First-principles data

crystal & symmetry & theory & result \\
\hline
Mg2PdGa & P21/m & r2SCAN & palladium electric field gradient (V$_{zz}$) 5.45 ×10²¹ V/m²; EFG asymmetry parameter η at the Pd site 0.55; Pd quadrupolar coupling magnitude 87.0 MHz; highest ν$_{NQR}$(Pd) 24.8 MHz; gallium electric field gradient (V$_{zz}$) 6.40 ×10²¹ V/m²; EFG asymmetry parameter η at the Ga site 0.90 \\
KPb$_{2}$YBr$_{8}$ & P2/m & r2SCAN+rVV10 & potassium electric field gradient (V$_{zz}$) 0.73 ×10²¹ V/m²; EFG asymmetry parameter η at the K site 0.51; K quadrupolar coupling magnitude 1.07 MHz; highest ν$_{NQR}$(K) 0.558 MHz; lead electric field gradient (V$_{zz}$) -7.96 ×10²¹ V/m²; EFG asymmetry parameter η at the Pb site 0.48 \\
Mg7Au2Ga & P3m1 & r2SCAN & gallium electric field gradient (V$_{zz}$) 3.93 ×10²¹ V/m²; EFG asymmetry parameter η at the Ga site 0.00; Ga quadrupolar coupling magnitude 16.3 MHz; highest ν$_{NQR}$(Ga) 8.13 MHz \\
C15 HfW$_{2}$ & - & r2SCAN & hafnium electric field gradient (V$_{zz}$) 0.00 ×10²¹ V/m²; tungsten electric field gradient (V$_{zz}$) -12.2 ×10²¹ V/m²; EFG asymmetry parameter η at the W site 0.00 \\
BaIrCuGa$_{2}$ & P4/mmm & r2SCAN & barium electric field gradient (V$_{zz}$) 3.43 ×10²¹ V/m²; EFG asymmetry parameter η at the Ba site 0.00; Ba quadrupolar coupling magnitude 19.6 MHz; highest ν$_{NQR}$(Ba) 9.80 MHz; copper electric field gradient (V$_{zz}$) -12.6 ×10²¹ V/m²; EFG asymmetry parameter η at the Cu site 0.00 \\
HgInSeI & P3m1 & r2SCAN+rVV10 & indium electric field gradient (V$_{zz}$) -11.0 ×10²¹ V/m²; EFG asymmetry parameter η at the In site 0.00; In quadrupolar coupling magnitude 205 MHz; highest ν$_{NQR}$(In) 34.2 MHz; selenium electric field gradient (V$_{zz}$) -11.6 ×10²¹ V/m²; EFG asymmetry parameter η at the Se site 0.00 \\
CuCoBr4 & I-4 & r2SCAN+U+rVV10 & copper electric field gradient (V$_{zz}$) -13.1 ×10²¹ V/m²; EFG asymmetry parameter η at the Cu site 0.00; Cu quadrupolar coupling magnitude 69.5 MHz; highest ν$_{NQR}$(Cu) 34.7 MHz; cobalt electric field gradient (V$_{zz}$) 3.61 ×10²¹ V/m²; EFG asymmetry parameter η at the Co site 0.00 \\
RbAgYF$_{5}$ & C2/c & r2SCAN & yttrium electric field gradient (V$_{zz}$) 5.08 ×10²¹ V/m²; EFG asymmetry parameter η at the Y site 0.60 \\